Calculated properties

Formula	Symmetry	Case	Functional	Ionization potential [eV]
SrIF	R-3m, #166	(0001) slab	r2SCAN+rVV10	7.03
MgB2C2	Pbcm	(102) surface	DFT-r2SCAN	4.54
Y2O2Se	P-3m1, #164	(01-11) slab	DFT-r2SCAN	4.92
SnWO4	P2_13, #198	(201) slab	DFT-r2SCAN	6.59
Mg2HfZrN4	R-3m, #166	(01-18) slab	DFT-r2SCAN	4.17
Rh2O3(II)	-	(100) slab	DFT-r2SCAN	4.82
CaB3N	P4/mbm	(111) surface	DFT-r2SCAN	3.10
MgAl3As3Te	P3m1, #156	(11-20) slab	r2SCAN+rVV10	5.17
Ge3SbAs2	C2/m	(20-1) surface	r2SCAN+rVV10	4.90
Li6MgTe4	P63mc	(10-10) surface	DFT-r2SCAN	4.77
Si3P4	I-42m, #121	(001) slab	DFT-r2SCAN	5.47
NbO2Br	P4/n, #85	(110) slab	DFT-r2SCAN	7.50
Sr2CdS3	P-3m1, #164	(01-12) slab	r2SCAN+rVV10	4.92
Tl2InSe3	Ibam	(310) surface	r2SCAN+rVV10	4.73
CdGe(SO4)2	C2/m	(001) surface	DFT-r2SCAN	6.96
NaCuHfSe3	Pnma	(100) surface	DFT-r2SCAN	3.49
RbPaO3	Pm-3m	(100) surface	r2SCAN+rVV10	4.18
TiS2	P6_3/mmc, #194	(0001) slab	r2SCAN+rVV10	6.77
Zr3N4	P6_3/m, #176	(11-20) slab	DFT-r2SCAN	5.20
Al5Sb3Te3	I2_12_12_1, #24	(210) slab	r2SCAN+rVV10	5.26
InSn2I5	Cmcm, #63	(110) slab	DFT-r2SCAN	5.70
Mg2InO2(BO3)	Pbam	(201) surface	r2SCAN+rVV10	5.76
RbScAl4CTeSe5	Cm, #8	(010) slab	DFT-r2SCAN	5.69
Mn(SCN)2	C2/m, #12	(001) slab	r2SCAN+rVV10	5.85